Computed values

r²SCAN gives hexagonal IrAl$_{3}$ (space group #194) (crystallizing in a Na$_{3}$As-type lattice) a Bader charge of Ir on the site beside 11 Al of -5.70 e, a net Bader charge of Al on the site with 4 Ir and 7 Al nearest neighbors of 1.89 e and a net Bader charge of Al on the site with 3 Ir and 6 Al nearest neighbors of 1.93 e. r²SCAN predicts that interstitial Ir diffusion in cubic tungsten mononitride (space group #221) has a Bader charge of Ir in the lowest-energy configuration of 0.46 e, a magnetic moment of the iridium atom in the minimum-energy configuration of 0 Bohr magnetons, a defect relaxation volume in the ground state of 7.6 Å³ and a closest Ir-N contact in the lowest-energy structure of 2.02 Å. r2SCAN on r2SCAN+rVV10 geometries gives a surface Ir atom (bonded to 9 Ir, and to C and Co of the adsorbate; 0.1 Å above the adsorbate-free surface's top heavy atom; one of 3 alike) beside intact adsorbed dicobalt hexacarbonyl tert-butylacetylene on Ir(111) (clean surface) (adsorbed at an areal density of 0.63/nm²) (remark: partly dissociated, with a bond stretched by over 18%; at best metastable, as a reacted form is lower) a ground-state q$_{Bader}$(Ir) of 0.02 e, a QTAIM charge of Ir in the presence of the core hole, including the hole's charge of -0.14 e and a range of initial-state Ir 4f7/2 core-level shifts among like atoms (max − min) of 0.20 eV. r²SCAN gives interstitial Ir in amorphous ZrO$_{2}$ (charge state 0, averaged over cells) (remark: a learned potential made the glass) a Q$_{Bader}$(Ir) at the initial minimum of the migration path of 0.09 e, a total magnetization at the starting point of the migration path of 1 Bohr magnetons, a closest-atom distance from Ir at the starting site for migration of 1.98 Å and a network deformation energy of the glass in the initial configuration of the diffusion hop of 1.60 eV. r²SCAN predicts that interstitial Ir diffusion in orthorhombic dinickel silicide (space group #62) (cell setting with b < a < c) has a net Bader charge of the Ir atom in the transition state of -1.51 e, a transition-state iridium magnetic moment of 0 Bohr magnetons, a relaxation volume ΔV$_{rel}$ at the transition state of 26.4 Å³, a minimum Ir-Si distance at the transition state of 2.19 Å and a minimum Ir-Ni distance at the transition state of 2.28 Å. r²SCAN predicts that brittle cleavage along a (001) sheet of Ir solutes occupying Mo lattice sites in tetragonal molybdenum disilicide (space group #139) (C11b structure, 2.44 Ir per nm² or 1 per 4 primitive cells of the plane, neutral cell, cut between atomic planes 1.33 Å apart, with Si outermost on both sides, with Ir in the crystal before cleaving) has a partial charge on iridium from Bader analysis of -1.37 e, a shortest iridium-silicon distance of 2.63 Å and an elongation along the sheet normal of -0.01 Å. r²SCAN predicts that interstitial Ir in amorphous Zr$_{2}$Al$_{2}$O$_{7}$ (charge state +1, averaged over cells) (remark: a learned potential made the glass) has a Bader charge of Ir at the transition state of migration of 0.30 e, a total spin magnetic moment at the top of the migration barrier of 0.0 Bohr magnetons, a distance from Ir to its nearest atom at the transition state of migration of 1.98 Å and a transition-state strain energy of the glass matrix for migration of 3.06 eV. r²SCAN predicts that interstitial Ir in amorphous ZrSiO$_{4}$ (charge state +1, averaged over cells) (remark: a learned potential made the glass) has a Bader charge of Ir at the transition state of migration of 0.58 e, a total spin magnetic moment at the top of the migration barrier of 0.0 Bohr magnetons, a distance from Ir to its nearest atom at the transition state of migration of 2.00 Å and a transition-state strain energy of the glass matrix for migration of 1.66 eV. r²SCAN predicts that Ir diffusion via vacancies in orthorhombic zirconium disilicide (space group #63) (substitutional on the Zr site, bound to V_Zr, lattice parameters c < a < b) has a net Bader charge of the Ir atom in the transition state of -2.69 e, a transition-state iridium magnetic moment of 0 Bohr magnetons, a relaxation volume ΔV$_{rel}$ at the transition state of 13.2 Å³, a minimum Ir-Si distance at the transition state of 2.29 Å and a minimum Ir-Zr distance at the transition state of 2.70 Å. PBEsol gives brittle cleavage along a (0001) sheet of Ir solutes occupying Co lattice sites in hexagonal cobalt (space group #194) (Ir coverage 4.78 atoms nm⁻² or 1 per 4 primitive 1×1 cells of the plane, no net cell charge, cut through a 1.98 Å interlayer gap, Ir embedded in the bulk before separation) a partial charge on iridium from Bader analysis of -0.64 e, a shortest iridium-cobalt distance of 2.457 Å, a local magnetic moment on Ir of 0.42 Bohr magnetons and an elongation along the sheet normal of 0.11 Å.